Σ29 (520)[001] symmetric tilt grain boundary in fcc Al / LAK + Landauer transport (remark: the same calculation in r2SCAN missed its lab check) / specific resistance 0.376 fΩ m² / mean electron reflection probability 34.5 % / Landauer conductance per area 0.9172 ×10¹⁵ S/m²
fcc Cu asymmetric 52.2° Σ75 GB (3 -4 0)/(2 -11 10) with F segregation, lowest configuration found in the search, areal density 2.09 solute atoms/nm² / LAK + Landauer transport (remark: the same calculation in r2SCAN missed its lab check on pure metals' clean boundaries) / specific resistance 0.343 fΩ m² / mean electron reflection probability 28.6 % / Landauer conductance per area 0.8329 ×10¹⁵ S/m²
the Σ3 (771)/(113)[1-10] asymmetric tilt grain boundary in fcc Ag / PBEsol + Landauer transport (remark: the same calculation in r2SCAN missed its lab check) / specific resistance 0.0956 fΩ m² / mean electron reflection probability (incident from the (771) grain) 9.51 % / mean electron reflection probability (incident from the (113) grain) 6.09 % / Landauer conductance per area 0.8164 ×10¹⁵ S/m²
W/C/W sandwich with bcc (001) leads and an C coverage of 8.3 atoms/nm², bottom-to-top order, close-packed directions parallel / PBEsol+SOC + Landauer transport (remark: the same calculation in r2SCAN missed its lab check on sharp joins of pure metals; an idealized interface) / specific resistance 1.62 fΩ m² / mean electron reflection probability 57.1 % / Landauer conductance per area 0.3519 ×10¹⁵ S/m²
bcc-W(110)/rs-TiN(111)/bcc-W(110) with an N-terminated, 7-atomic-layer TiN film, from bottom to top, 10:9:10 cell coincidence, strain no more than 1.3%, close-packed rows aligned / PBEsol+SOC + Landauer transport (remark: the same calculation in r2SCAN missed its lab check on sharp joins of pure metals; an idealized interface) / specific resistance 3.01 fΩ m² / mean electron reflection probability 69.3 % / Landauer conductance per area 0.2303 ×10¹⁵ S/m²
fcc rhodium(111) electrodes sandwiching roughly 20 Å of melt-quenched TaN, lowest-energy one of 3 small samples, layers from the bottom up, close-packed rows in parallel, electrodes twinned / PBEsol + Landauer transport (remark: the same calculation in r2SCAN missed its lab check on sharp joins of pure metals; a learned potential made the glass) / specific resistance 7.88 fΩ m² / mean electron reflection probability 94.5 % / Landauer conductance per area 0.1199 ×10¹⁵ S/m²
Σ61 (11 1 0)[001] symmetric tilt grain boundary in bcc Ta / r2SCAN + Landauer transport (remark: this method missed its lab check) / specific resistance 0.324 fΩ m² / mean electron reflection probability 36.4 % / Landauer conductance per area 1.125 ×10¹⁵ S/m²
Mo-terminated A15 Mo3Si(001) / 7 Cl atoms per nm² / Mo2Si-terminated A15 Mo3Si(001) junction, bottom-to-top order, close-packed directions parallel / LAK + Landauer transport (remark: the same calculation in r2SCAN missed its lab check on sharp joins of pure metals; an idealized interface; may not be converged; a lower structure may exist) / specific resistance 2.40 fΩ m² / mean electron reflection probability 66.3 % / Landauer conductance per area 0.2759 ×10¹⁵ S/m²